Simulation summary

Task: estimate the the study of doping limits (r²SCAN+rVV10, against HSE06's band edges) result for InAlAs$_2$ [#33].
Answer: p-type doping limit above the valence-band top -0.60 eV and n-type doping limit below the conduction-band bottom -0.34 eV

Task: estimate the the study of doping limits (r²SCAN+rVV10, against HSE06's band edges) result for zinc titanium nitride [#33].
Answer: p-type doping limit above the valence-band top 1.46 eV, n-type doping limit below the conduction-band bottom 0.99 eV and lower doping limit 0.99 eV